Simulation summary

orthorhombic ordered Zr₀.₅Ti₀.₅Si₂ (No. 22), (110) slab, t_film = 8.5 Å / DFT-LDA (remark: doubtful: it includes the strain energy of another functional's geometry) / surface energy: 2.32 J/m2
orthorhombic IrCuGe₂ (No. 58), (010) slab, t_film = 6.6 Å / PET-MAD-S 1.6 (machine-learned potential) / surface energy: 1.25 J/m2
monoclinic InGaPAs (No. 8), (010) slab, t_film = 10.3 Å / PET-OMat-S (machine-learned potential) / surface energy: 0.54 J/m2
tetragonal RhAl₃ (No. 123), (110) slab, t_film = 6.1 Å / DFT-LDA (remark: doubtful: it includes the strain energy of another functional's geometry) / surface energy: 1.70 J/m2
cubic TaWMo₂ (No. 225), (110) slab, t_film = 6.7 Å / EAM (force field) / surface energy: 2.29 J/m2
monoclinic LuTaO₄ (No. 7), (010) slab, t_film = 5.0 Å / revPBE (remark: doubtful: it includes the strain energy of another functional's geometry) / surface energy: 0.31 J/m2
orthorhombic ordered Mg₀.₈Cd₀.₂O (No. 71), (010) slab, t_film = 8.7 Å / PBE+D3 (remark: doubtful: it includes the strain energy of another functional's geometry) / surface energy: 1.16 J/m2
neighborite (NaMgF₃), (001) slab, t_film = 8.0 Å / rev-vdW-DF2 (remark: doubtful: it includes the strain energy of another functional's geometry) / surface energy: 0.73 J/m2